First-principles data

HSbS2 (C2/m) by PET-OMat-S+D3(BJ) (machine-learned potential) => B0 20 GPa
C2F6Zn (P21/c), at 2 GPa by HSE06+D3 => cell volume per atom 12.1 Å3/atom
AuPt5 (Cmmm) by DFT-PBEsol => formation enthalpy 0.04 eV atom⁻¹
Ir2YGe2 (P4/nmm) by DFT-PBEsol => formation enthalpy -0.78 eV atom⁻¹
LaF3 (P63/mmc), -2% uniaxial strain along [0001] by MACE-MPA-0 (machine-learned potential) => strain energy 4.005 meV per atom, σ (uniaxial, tension positive) -4.678 GPa
NbW3Se8 (Pmm2) by rev-vdW-DF2 => mean density of states in a window of roughly ±0.4 eV centred on EF 0.316 states/eV per atom
AlNbO4 (Cmcm) by DFT-PBEsol (remark: doubtful: two programs disagree under PBEsol; without LO-TO splitting) => highest phonon wavenumber at q = 0 (without LO–TO splitting) 913 cm^-1
ordered inverse spinel zinc orthotitanate, -0.75% biaxial strain in the (001) plane by DFT-HSE06 => relative change in the (001) interplanar spacing 0.946 %
CoMo (R-3m) by PET-OMat-S (machine-learned potential) (remark: not the ground state) => cell volume per atom 13.3 Å3/atom
MoTaZr2Ge2 (Pmc21) by PET-OMat-S (machine-learned potential) => cell volume per atom 18.1 Å3/atom
hcp nickel (P63/mmc), +1.5% uniaxial strain along [0001] by PBEsol+SOC => mean density of states in a window of roughly ±0.2 eV centred on EF 1.965 states/eV per atom, maximum spin magnetic moment on a single atom 0.624 Bohr magnetons, maximum magnitude of the site-projected orbital moment 0.047 Bohr magnetons; vs experimental value: unstrained Ni (fcc, Fm-3m): ordered moment = 0.6 μB (for Ni, 0 K, neutron diffraction)
Co2AuCu2In (P3m1) by PET-OMat-S (machine-learned potential) => cell volume per atom 14.0 Å3/atom